Computed values

Q: What does GGA-PBE give for trigonal MgCdZnS3 (P3m1) (under biaxial strain of +2.4% in the (0001) plane, other dimensions fixed)?
A: The mean nearest-neighbour distance is 2.461 Å, the shortest bond length from Zn to its first coordination sphere is 2.372 Å and the distance from zinc to the furthest atom in its first coordination sphere is 2.482 Å.